Task: estimate the PBEsol on r²SCAN+rVV10 geometries result for a substrate-free ZrO2 film 5 cation layers thick, cut parallel to the (-111) plane of the monoclinic P21/c crystal (substitutional NH on O sites, 4 per side per 44 Å² cell) (remark: not checked against measurements; sensitive to the arrangement of H).
Answer: magnitude of the vacuum-level step across the film 0.00 eV

Q: What does r²SCAN+rVV10 give for a free-standing (001) slab of tetragonal (P42/nmc) HfO2 with 6 cation layers (indexed in a 3.6 × 3.6 × 5.2 Å basis, double-sided H2O adsorption, 4 per side per 25 Å² cell) (remark: not checked against measurements; the film left that phase as it relaxed, and what it became depends on the search; some molecules are loosely bound and turn easily; sensitive to the arrangement of H)?
A: The magnitude of the vacuum-level step across the film is 1.26 eV.